{"formula": "LiBaUTe3", "sg": "Cmcm", "xc": "r2SCAN+rVV10", "N(E_F) [per eV per atom]": 0.038}
{"formula": "Ba2HfF8", "sg": "Cm", "xc": "r2SCAN", "calculated E_g^dir (with SOC) [eV]": 7.19}
{"formula": "cubic CsMgPO4·6H2O", "xc": "r2SCAN", "shear elastic modulus [GPa]": 1.5, "modulus of elasticity [GPa]": 4.4, "Poisson's ratio": 0.49, "density ρ [g/cm3]": 2.38, "bulk modulus [GPa]": 49.7, "universal anisotropy index A^U": 2.6, "experiment": "CsMgPO4(H2O)6 (phase not stated): density 2.43 g/cm³ (298.55 K)"}
{"formula": "Ta2V3Mo", "sg": "R-3m", "xc": "r2SCAN", "mean interband ε″ (800–2500 nm)": 38}
{"formula": "LaCuF5", "sg": "C2/c", "xc": "r2SCAN shifted to the HSE06 gap", "refractive index n_b at 589 nm": 1.45, "index of refraction for 589 nm light polarized perpendicular to the bc-plane": 1.49, "refractive index at 589 nm for light polarized along c": 1.50}
{"formula": "Y2RhSe", "sg": "Cmcm", "xc": "r2SCAN", "mean interband ε″ (800–2500 nm)": 13}
{"formula": "Sc6CP2S3", "sg": "C2/m", "xc": "r2SCAN", "lightness (L*)": 63, "a* value": -5, "CIE 1976 b* coordinate": -4, "CIELAB chroma C*": 6}
{"formula": "SbP2O7", "sg": "P21", "xc": "r2SCAN", "ΔE_f [eV/atom]": -1.99}
{"formula": "Ca3Th2PuAs6", "sg": "C2/m", "xc": "r2SCAN+rVV10", "hole eff. mass (b direction) [m_0]": 0.77, "effective mass of holes in the [10−1] direction [m_0]": 1.1, "effective mass of holes in the [101] direction [m_0]": 1.3}
{"formula": "Au3In2Sb2", "sg": "C2/m", "xc": "r2SCAN", "magnitude of the Sb quadrupole coupling constant [MHz]": 150, "highest ν_NQR(Sb) [MHz]": 42.7}
{"formula": "LaYMg2", "sg": "P4/mmm", "xc": "r2SCAN", "electric field gradient V_zz at Mg [×10²¹ V/m²]": 0.61, "magnesium electric field gradient (EFG) asymmetry parameter": 0.75, "magnitude of the Mg quadrupole coupling constant [MHz]": 2.94, "highest ν_NQR(Mg) [MHz]": 0.811}
{"formula": "Ni3RuAl4", "sg": "P4/mmm", "xc": "r2SCAN", "mean Bader basin volume V_Bader of Ni [Å^3]": 17.4, "mean Bader basin volume V_Bader of Ru [Å^3]": 22.4, "mean Bader basin volume V_Bader of Al [Å^3]": 5.7}